DFT results

crystal	symmetry	system	method	energy of formation [eV]
Ge5As2Te8	P-3m1	neutral Te vacancy, under tellurium-rich conditions	r²SCAN+rVV10	1.44
AgKSe	P6_3/mmc	neutral Ag vacancy, under silver-rich conditions	r2SCAN meta-GGA	0.25
Hf4Ca3SrO12	R3c	neutral O vacancy, under oxygen-rich conditions	r2SCAN meta-GGA	7.09
Ir8Ag8O27	R3m	neutral O vacancy, under oxygen-rich conditions	r2SCAN meta-GGA	-0.21